[r2SCAN+rVV10] In3GaSb4 (space group I-42m), (001) surface, ending in half a plane of In over 2 Sb: mean in-plane tensile surface stress = 0.5 N/m
[r2SCAN with HSE06 band edges] RbYO2 (space group R-3m), N on O's site: acceptor ionization energy (0/-) = 2.48 eV, charge-state transition level (0/-) under the CBM = 2.68 eV
[r²SCAN] Nb2RuB2 (space group P4/mnc), (100) surface, ending in half a plane of Ru over 2 B: WF = 4.08 eV
[r²SCAN] CsCl-type CoSi (space group Pm-3m), neutral Co vacancy, Co-rich: E_f = 0.54 eV